Calculated properties

The recoil ejection of Cl from the surface of Cl-terminated Si(100)-(2×1) (one Cl per dimer atom) (kick 25° from the outward normal at a random open azimuth to the Cl atom, which has 1 Cl-Si bond to the surface and is outermost, 1.18 nm² cell at 0 K) was studied in r2SCAN molecular dynamics (remark: this method missed its lab check on differences between elements' cohesive energies), where its threshold recoil energy E_th equals 4.96 eV and its recoil threshold energy normalised by the frozen-atom removal energy equals 1.22.